Rb2CaFeF6 [I4/mmm] | r²SCAN+U | Fe local moment: 3.46 μB